DFT results

crystal, case, functional, remark, result
Ta-on-Hf substitutional defect near the amorphous HfO2/amorphous SiO2 heterointerface, "distance to interface 2 = 0.1 Å, in a-HfO2, O coordination number 7", HISS, one site in one model; one charge is only metastable; the glass itself may hold the carrier; includes a wider rearrangement of the stack; not converged with the cell's size; the same calculation in HSE06 missed its lab check, thermodynamic transition level ε(-3/-4) relative to the valence band maximum of amorphous HfO2 6.47 eV
H interstitial close to the Si(001)/HfO2 interface, "0.1 Å into the amorphous HfO2 from interface 2, the lower (001) face of Si against HfO2, bonded to 2 Si at charge +1, bonded to 1 Si at charge -1", HSE, one site in one model; a metastable level; its rebonding leaves an atom further out short of a bond; this method missed its lab check, "thermodynamic transition level ε(0/-1) relative to the valence band maximum of amorphous HfO2 3.02 eV; trap depth below the conduction band of amorphous HfO2, 0/-1 transition 2.53 eV"
H interstitial adjacent to the Ga-terminated GaAs(001)/HfO2 interface, "2.5 Å into the GaAs from interface 2, the lower cation-terminated (001) face of GaAs against HfO2, bonded to 1 As at charge +1, bonded to 1 Ga at charge -1", HSE, one site in one model; a metastable level; this method missed its lab check, "thermodynamic transition level ε(0/-1) relative to the valence band maximum of amorphous HfO2 2.46 eV; trap depth below the conduction band of amorphous HfO2, 0/-1 transition 3.10 eV"
oxygen vacancy (V_O) close to the interface between amorphous HfO2 and amorphous Al2O3, 1.9 Å into the a-HfO2 from interface 1, HSE, one site in one model; the glass itself may hold the carrier; the defect moves or rebonds away from this site; a lower structure may be missing; this method missed its lab check, thermodynamic transition level ε(+2/-2) relative to the valence band maximum of amorphous HfO2 4.60 eV
an N vacancy near the interface of HfO2 on GaN(0001), "4.1 Å into the GaN from interface 1, the Ga face, (0001), of GaN against HfO2, at a site bonded to 4 Ga", HSE, one site in one model; a metastable level; this method missed its lab check, "thermodynamic transition level ε(+2/+1) relative to the valence band maximum of amorphous HfO2 1.58 eV; trap depth below the conduction band of amorphous HfO2, +2/+1 transition 3.97 eV; thermodynamic charge transition level ε(+1/0) referenced to the GaN valence band maximum 3.03 eV; trap depth below the GaN conduction band edge, +1/0 transition 0.18 eV; thermodynamic transition level ε(+1/0) relative to the valence band maximum of amorphous HfO2 4.13 eV; trap depth below the conduction band of amorphous HfO2, +1/0 transition 1.43 eV"
oxygen vacancy (V_O) close to the interface between amorphous La2O3 and amorphous HfO2, "distance to interface 2 = 3.2 Å, in a-HfO2, Hf coordination number 3", HSE, one site in one model; the glass itself may hold the carrier; this method missed its lab check, "thermodynamic transition level ε(-1/-2) relative to the valence band maximum of amorphous HfO2 4.95 eV; trap depth below the conduction band of amorphous HfO2, -1/-2 transition 0.61 eV"